{"compound": "Al3Ga3P2As2Sb2", "space_group": "Pm, No. 6", "system": "m/n superlattice, m = 1, n = 1", "method": "PET-MAD-S 1.6 (machine-learned potential)", "shear modulus (Hill average) [GPa]": 37.64, "Young's modulus (Hill average) [GPa]": 94.47}